{"compound": "LuS(100)/CdF2(111)", "method": "r2SCAN+rVV10", "d_min (film–substrate) [Å]": 2.01, "interfacial dipole energy [eV]": -2.08}
{"compound": "GaP(110)/cubic GaN(110)", "method": "r2SCAN+rVV10", "work of separation [J/m²]": 1.70, "d_min (film–substrate) [Å]": 1.77, "interfacial dipole energy [eV]": 0.404}
{"compound": "NiAl(110)/SnO2(100)", "method": "r2SCAN+rVV10", "d_min (film–substrate) [Å]": 1.80, "interfacial dipole energy [eV]": -0.951}
{"compound": "Pnma YAlO3(001) on P3221 SiO2(10-10)", "method": "r2SCAN+rVV10 with HSE06 band edges", "hole barrier from YAlO3 into SiO2 [eV]": 1.54, "electron barrier from SiO2 into YAlO3 [eV]": 1.03}